formula; space group; theory; calculated band gap [eV]
monoclinic FeO₂Zn; C2/m, #12; r²SCAN+U; 0.97
Ba2SrWO6; F-43m; HSE06; 4.07
SbBr2F; Cm; r²SCAN+D4; 3.61
monoclinic Al₂LuO₆Y; P2₁/m, #11; DD-r²SCANH with spin-orbit coupling; 8.95